CsSr2Cr2F11 (cesium strontium chromium fluoride) (space group I4/mmm) was studied in r2SCAN+U, where its magnetization M equals 0.00 μB/atom.

Nb3Si (space group I-42m) was studied in r2SCAN, where its magnetization M equals 0.00 μB/atom.